Calculated properties

| Crystal | Space group | System | Functional | Remark | B0 [GPa] |
|---|---|---|---|---|---|
| Ti3NbSi2 | Fmm2 | - | PET-OMat-S (machine-learned potential) | - | 152 |
| CrTi2NbN4 | R3m | - | MACE-MPA-0 (machine-learned potential) | - | 260 |
| Rb2NaTa3S9 | P-3m1 | - | SevenNet-0 (machine-learned potential) | - | 71 |
| PbAuF5 | P-1 | - | PBE0+SOC | - | 10 |
| Nb2Mo3Ru3 | Cmmm | - | PET-OMat-S (machine-learned potential) | - | 238 |
| Ag5Cu2 | I4/mmm | - | EAM (force field) | - | 111 |
| KFeO3 | Pm-3m | fixed KOsO3 cell | hybrid DFT (HSE06) | - | 86 |
| PtSi | C2/m | - | DFT (r2SCAN) | - | 169 |
| NiPd2Sn4 | Cm | - | MACE-MPA-0 (machine-learned potential) | - | 89 |
| Au6CdPb | Pmm2 | - | DFT (PBEsol) | - | 115 |
| FeRh2Ga3 | P4/mmm | - | DFT (r2SCAN) | - | 212 |
| Cu2HgIn2Se5 | Cm | - | DFT (r2SCAN) | - | 58 |
| YTaGe | P4/nmm | - | MACE-MPA-0 (machine-learned potential) | - | 108 |
| Hf2Nb3MoN6 | Amm2 | - | SevenNet-0 (machine-learned potential) | - | 295 |
| ReVS2Se2 | P-6m2 | - | rVV10 | - | 50 |
| Y2Ag2MgGa2 | P-1 | P-1 order | PET-OMat-S (machine-learned potential) | - | 68 |
| FePt6Ni | P4/mmm | - | EAM (force field) | - | 270 |
| ordered SrMg0.25Zn0.75Ge | C2/m | - | DFT (PBEsol) | - | 47 |
| Ca2YSe3 | P-3m1 | - | DFT (PBEsol) | - | 62 |
| VMnFeMg | P-43m | - | DFT (PBEsol) | doubtful | 125 |
| Be2HgZn2Te5 | I-4m2 | - | PET-MAD-S 1.6+D3(BJ) (machine-learned potential) | - | 51 |
| La2ScInN | P4/mmm | - | BEEF-vdW | - | 71 |
| Pb2AuO2I | R-3m | - | MACE-MPA-0 (machine-learned potential) | - | 50 |
| orthorhombic WP | - | - | DFT (r2SCAN) | - | 230 |